DFT results

Calculations on HHgOF (Pmn21) with DFT (PBEsol) yield a formation enthalpy of -1.05 eV/atom. With SevenNet-0 (machine-learned potential), we obtain for Cu3AsSe4 (Pmn21) an average volume per atom of 22.1 Å3/atom. With DFT (PBEsol), we obtain for MgNbZn₂(110) (P4/mmm, no. 123) (6.2 Å thick film) (remark: doubtful) an electronic DOS in a window of about ±0.2 eV centered on the Fermi energy of 0.710 states/eV per atom. With HSE06 hybrid DFT, we obtain for ZrPt₇Si₂(100) (I4/mmm, no. 139) (4.0 Å thick film) a calculated energy band gap of 0.00 eV. Calculations on Sc₃AuO₆ (P1̄, no. 2) with DFT (PBEsol) (remark: without LO-TO splitting) yield an ω_max(Γ) of 676 cm^-1. With optB88-vdW, we obtain for Cd₆NiPtAu₄ (I4/mmm, no. 139) an average volume per atom of 18.4 Å3/atom. Calculations on Zr₂Co₂Sn(110) (Cmmm, no. 65) (11.2 Å thick film) with HSE06 hybrid DFT (remark: doubtful: it includes the strain energy of another functional's geometry) yield a surface energy per unit area of 1.90 J/m². Calculations on CsRb₂Ag₃As₂ (R3̄m, no. 166) with DFT (PBEsol) yield a G_VRH of 11.35 GPa, a Young's modulus E in the Hill approximation of 29.37 GPa, an elastic stiffness c11 of 38.47 GPa, an elastic stiffness c12 of 12.61 GPa, an elastic stiffness c13 of 17.44 GPa and an elastic stiffness c33 of 43.18 GPa. Calculations on a (001) film of SrS (about 15 Å thick) with LAK yield an IP of 4.87 eV. With r2SCAN meta-GGA, we obtain for the (101) surface of MgY3Ir2 (P4/mmm) (9.9 Å film) an electronic DOS in a window of about ±0.2 eV centered on the Fermi energy of 0.727 states/eV per atom. Calculations on Ba3Pd2Ga2 (Immm) with DFT (PBEsol) yield a Debye characteristic temperature from elastic data of 142.3 K. With r2SCAN meta-GGA, we obtain for W₄MoSi₁₀ (C2/m, no. 12) a minimum atomic pair distance r_min of 2.575 Å.